DFT results

HfNi2Si2 (No. 139), point defect Ca_Hf, 1 out of 5 / rev-vdW-DF2 / electronic density of states near the Fermi level (within about 0.4 eV) 0.569 states/eV per atom